Computed values

Crystal, Symmetry, Case, Theory, Remark, Result
*AlF3 → *AlF2 + *F over Mo(110), -, -, rev-vdW-DF2, this method missed its lab check, activation barrier from the adsorbed reactant 0.51 eV; energy of the transition state relative to the gas-phase reactant -1.42 eV
InGaZnO4 in a low-density amorphous state at 4.75 g/cm³, -, "O atom (bonded to 2 Ga and 1 Zn; 2.82 Å from the defect) at an O vacancy holding one H (charge -1; as H on metal; the missing O was bonded to 2 In and 1 Ga; nearest metals Ga at 1.7 Å, In at 2.6 Å, Ga at 3.2 Å, Zn at 3.3 Å and In at 3.5 Å)", HSE06 on r2SCAN geometries, "such values missed their lab check; a learned potential made the glass; it may ionize in a larger cell; metals trap two of the electrons, and in HSE06 such forms are almost never as stable as charge +1; the sign means little, as η is near 1", quadrupole coupling C_Q of ¹⁷O 5.35 MHz
Si(100)-(2×1) with one OH and one H coadsorbed on each dimer in a non-alternating arrangement along the row, -, "N atom (in a molecule with no bond to the surface; bonded to 2 H and C; accepting an H bond from O, donating an H bond to O) of intact adsorbed aniline, surface coverage 0.85 nm⁻²", HSE06 ΔSCF on r2SCAN+rVV10 geometries, not checked against measurements, core-level N 1s binding-energy shift (relative to N bonded to 2 H and C in gaseous aniline) -0.90 eV
otherwise clean GaN(10-10) surface, -, "reaction SiH3* + H* → SiH2* + H2(g) (elimination from an adsorbed fragment; the group's H leaves with the other site's H) at two bonded surface atoms (Ga-H and N-SiH3), 1.32 nm² simulation cell", r2SCAN+rVV10, not checked against measurements, "reaction energy (to the separated products) 2.38 eV; reaction energy (to the adsorbed products, before desorption) 2.11 eV; desorption energy of the gaseous product 0.26 eV"
EtCpH adsorbed on Al-terminated RuAl(100), -, EtCpH: 1-ethylcyclopentadiene, detailed balance with unit sticking on rev-vdW-DF2, this method missed its lab check on binding energies, log10 of the desorption rate constant in s⁻¹ (200 °C) 3.0; log10 of the desorption rate constant in s⁻¹ (300 °C) 5.7; log10 of the desorption rate constant in s⁻¹ (400 °C) 7.6
Al2Sc, Fd-3m, Al on Sc's site paired with one Sc vacancy, r²SCAN, this method missed its lab check on diffusion in compounds, effective formation energy (stoichiometric crystal at 300 °C) 3.67 eV
"freestanding (111)-oriented Hf0.5Zr0.5O2 thin film 8 cation layers thick, cut from the ferroelectric orthorhombic Pca2_1 phase", -, "polar axis [001], Hf planes alternating with Zr planes, adsorbed F⁻ (positive face) and F on O sites (negative face), each at a coverage of 1 per 45 Å²", r2SCAN+rVV10, not checked against measurements, mean bond length in cation layer 1 (counted from the polarization's positive face) 2.123 Å; mean bond length in cation layer 2 (counted from the polarization's positive face) 2.139 Å; mean bond length in cation layer 3 (counted from the polarization's positive face) 2.140 Å; mean bond length in cation layer 4 (counted from the polarization's positive face) 2.139 Å; mean bond length in cation layer 5 (counted from the polarization's positive face) 2.139 Å; mean bond length in cation layer 6 (counted from the polarization's positive face) 2.139 Å
polar orthorhombic (Pca21) ZrO2 with Lu on 12.5% of the cation sites and compensating vacancies on 3.12% of the O sites, -, "stress-free, one quasi-random Zr28Lu4O62 cell, single domain, axis 1 the long one and 3 along the polarization as counted from fluorite", r²SCAN, not checked against measurements, elastic constant C44 56 GPa; elastic constant C55 59 GPa; elastic constant C66 94 GPa
amorphous Ta2O5 with 4.7 OH per nm², -, "reaction O-H* + Hf(MeCp)2Me(OMe) → O-Hf(MeCp)2Me* + MeOH (Hf(MeCp)2Me(OMe) = methoxo(methyl)bis(methylcyclopentadienyl)hafnium), 1.27 nm² cell", rev-vdW-DF2//r2SCAN+rVV10, not checked against measurements; one patch of a glass that a learned potential made; the slab has a lower form, reaction energy (from the separated reactants to the adsorbed products) -1.13 eV; reaction energy (from the separated reactants to the separated products) -1.02 eV; desorption energy of the gaseous product 0.11 eV
bare Cu(111), -, "reaction Hf(NO3)4 → HfN4O12* (with its ring open) at a full inhibitor layer of acetylacetone (enol) (bound by Hacac → C5H7O2* + ½ H2; 2.7 per nm²), less one molecule per cell,, 1.48 nm² cell, gas at 10 Pa", transition-state theory on rev-vdW-DF2//r2SCAN+rVV10, not checked against measurements; an upper limit; with estimated vibrations, log10 of the reaction probability per collision (250 °C) 0.0
amorphous In-Ga-Zn-O (In:Ga:Zn = 2:3:1), -, "O atom (bonded to 3 In and 1 Ga at 2.00 to 2.26 Å), pristine, quenched model 1", r²SCAN, such values missed their lab check; a learned potential made the glass, quadrupole coupling C_Q of ¹⁷O -3.81 MHz; field-gradient asymmetry η 0.42
polar orthorhombic HfO2 doped with 6.25% Al (cation-site basis) with both compensating (1.56%) and uncompensated (1.56%) vacancies on the O sites, -, "fully relaxed Hf30Al2O62 supercell, one special quasi-random structure", HSE06, not checked against measurements, mean static permittivity (at fixed strain) 21.8; mean optical permittivity 4.48; static permittivity along the long axis a (at fixed strain) 18.8; static permittivity along b (at fixed strain) 22.7; static permittivity along the polar axis c (at fixed strain) 23.8
hexagonal boron nitride, -, Ti-on-B substitution (TiB), r2SCAN+rVV10 with HSE06 band edges, less sure for a partly filled d or f shell; the host's gap may be too narrow; this method missed its lab check, transition level above valence band (+1/0) 3.27 eV; transition level below conduction band (+1/0) 2.25 eV; transition level above valence band (0/-1) 4.37 eV; transition level below conduction band (0/-1) 1.14 eV
gaseous Cr(CO)2⁻, -, "quartet, anion of: dicarbonylchromium", r2SCAN-D4//ωB97X-D3(BJ), "the sextet is spin-contaminated, so the true gap may differ much; a ground state's spin is unsure", electronic energy of the sextet relative to the quartet -0.20 eV
O-vacancy defect in a-In-Ga-Zn-O of metal composition In:Ga:Zn = 3:1:2 (atomic), -, "E_F − E_CBM = 0, Δμ = 0 with respect to ½O2", HSE06 (relaxed in HSE06), a learned potential made the glass; not checked against measurements, standard deviation over samples of the formation energy at the most stable site (charge +2) 0.26 eV; standard deviation over samples of the formation energy at the most stable site (charge 0) 0.27 eV
4H-SiC, P63mc, "P on Si's site next to a vacancy of C, 4H polytype, charge +2, spin 1/2, on the quasi-cubic site of C and the quasi-cubic site of Si, about C3v symmetry, nucleus: Si with 4 C at 1.87 to 1.88 Å, 5.16 Å from the atom with the most spin", PBEsol on HSE06 geometries, the isotropic part lacks core polarization, isotropic ²⁹Si hyperfine coupling a -33.2 MHz; axial ²⁹Si hyperfine coupling b (A∥ = a + 2b) -0.46 MHz